Calculated properties

When trigonal TiNpTlCl$_6$ in P$\bar{3}$1c is calculated with r²SCAN+U, the average Bader charge of Tl is 0.80 e, the average Bader charge of Np is 2.11 e, the average Bader charge of Ti is 1.55 e and the average Bader charge of Cl is -0.74 e.